| compound | case | method | remark | quadrupole coupling C_Q of ¹⁷O [MHz] |
|---|---|---|---|---|
| am-InGaZnO₄ | O atom (bonded to 1 Ga and 2 Zn; to 1 In, 1 Ga and 1 Zn without the defect; 2.91 Å from the defect) at an O vacancy holding one H (charge -1; as H on metal; the missing O was bonded to 1 Ga and 2 Zn; nearest metals Ga at 1.8 Å, Zn at 2.1 Å, In at 2.5 Å, Zn at 3.0 Å and Zn at 3.4 Å) | LAK on r²SCAN geometries | such values missed their lab check; a learned potential made the glass; metals trap two of the electrons, and in HSE06 such forms are almost never as stable as charge +1; includes a lasting rearrangement of the glass | 4.87 |